Simulation summary

r2SCAN+U+rVV10 gives triclinic FeSn$_{2}$F$_{6}$ (P-1) a magnitude of the spin contribution to the iron magnetic moment in the presence of SOC of 3.46 Bohr magnetons. DFT (r2SCAN) gives CaLa2BiO6 (R3) a magnitude of the spin contribution to the oxygen magnetic moment in the presence of SOC of 0.12 Bohr magnetons. r2SCAN+U predicts that monoclinic Li$_{2}$BaNpF$_{8}$ (C2) has a magnitude of the spin contribution to the neptunium magnetic moment in the presence of SOC of 2.49 Bohr magnetons and a total spin magnetic moment with spin-orbit coupling of 2.87 μB per formula unit. DFT (r2SCAN) predicts that monoclinic Sr$_{2}$BiIrO$_{6}$ (P2$_{1}$/c) has a magnitude of the spin contribution to the iridium magnetic moment in the presence of SOC of 0.67 Bohr magnetons. r2SCAN+U gives WCoMg2O6 (R3, no. 146) a magnitude of the spin contribution to the cobalt magnetic moment in the presence of SOC of 2.56 Bohr magnetons. r2SCAN+U gives PaTaVO6 (P-31c) a magnitude of the spin contribution to the vanadium magnetic moment in the presence of SOC of 2.32 Bohr magnetons. DFT (r2SCAN) gives cubic Rb$_{2}$TlCuF$_{6}$ (Fm-3m) a magnitude of the spin contribution to the copper magnetic moment in the presence of SOC of 0.78 Bohr magnetons. DFT (r2SCAN) predicts that cubic Tl$_{4}$CaPu$_{3}$O$_{12}$ (Im-3m) has a magnitude of the spin contribution to the plutonium magnetic moment in the presence of SOC of 1.82 Bohr magnetons and a total spin magnetic moment with spin-orbit coupling of 5.64 μB per formula unit. r2SCAN+rVV10 predicts that CsCl-type PuTe has a magnitude of the spin contribution to the plutonium magnetic moment in the presence of SOC of 5.29 Bohr magnetons and a total spin magnetic moment with spin-orbit coupling of 5.87 μB per formula unit. r2SCAN+U predicts that Cu3Fe4CmO12 (Im-3) has a magnitude of the spin contribution to the iron magnetic moment in the presence of SOC of 3.91 Bohr magnetons and a Cm-site μ$_{spin}$ magnitude (incl. SO coupling) of 6.40 Bohr magnetons. r2SCAN+U gives trigonal TlCrPuO$_{6}$ (P-31c) a magnitude of the spin contribution to the chromium magnetic moment in the presence of SOC of 2.27 Bohr magnetons, a magnitude of the spin contribution to the plutonium magnetic moment in the presence of SOC of 2.21 Bohr magnetons and a total spin magnetic moment with spin-orbit coupling of 4.90 μB per formula unit. r2SCAN+rVV10 gives monoclinic Cs$_{3}$LiU$_{2}$S$_{6}$ (C2/m) a magnitude of the spin contribution to the uranium magnetic moment in the presence of SOC of 1.79 Bohr magnetons and a total spin magnetic moment with spin-orbit coupling of 3.76 μB per formula unit.